Calculated properties

Within LDA, a freestanding sheet of NbSe2IBr (space group P-1) (2L) (remark: doubtful) is found to have a hole effective mass (harmonic mean over directions) of 1.581 m_e.
Within revTPSS, Mg2GeSiO6 (space group Cc) is found to have a hole effective mass (harmonic mean over directions) of 2.308 m_e.
Within r2SCAN+D3(BJ), InSb3S2Te4 (space group P1) (remark: doubtful) is found to have a hole effective mass (harmonic mean over directions) of 0.292 m_e.
Within optPBE-vdW, NiCsC2N2Br (space group I4/mmm) is found to have a hole effective mass (harmonic mean over directions) of 1.160 m_e and a highest spin moment of any atom of 1.458 μB.
Within PBEsol, Sn6B3O9BrCl2 (space group R3) is found to have a hole effective mass (harmonic mean over directions) of 0.993 m_e and a Sn2BO3Br–Sn2BO3Cl mixing energy (P321 endmembers as reference) of 1.662 meV/atom.
Within HSE06, SnAgFrCl6 (space group P312) (remark: doubtful) is found to have a hole effective mass (harmonic mean over directions) of 6.568 m_e.
Within LDA, SiSe (space group Cmc21) is found to have a hole effective mass (harmonic mean over directions) of 1.132 m_e.
Cd4SeS2Te (space group Cm) was studied in LDA (remark: doubtful: the gap is so narrow that the bands may be inverted), where its hole effective mass (harmonic mean over directions) equals 0.149 m_e.
Within PBEsol, VCu3SSe3 (space group R3m) is found to have a hole effective mass (harmonic mean over directions) of 0.535 m_e, a Voigt–Reuss–Hill shear modulus of 25.04 GPa, a Hill-averaged Young's modulus of 63.07 GPa, a c11 of 77.13 GPa, a c12 of 25.94 GPa and a c13 of 29.52 GPa.
Within LDA, ZrBrCl (space group P21/m) (remark: doubtful: the gap is so narrow that the bands may be inverted) is found to have a hole effective mass (harmonic mean over directions) of 0.790 m_e.
Within LDA, PbCl2F (space group I4/mmm) (remark: doubtful) is found to have a hole effective mass (harmonic mean over directions) of 1.856 m_e.
Within r2SCAN+D3(BJ), a freestanding sheet of CdAt2 (space group R-3m) (1-layer-thick film) is found to have a hole effective mass (harmonic mean over directions) of 0.573 m_e.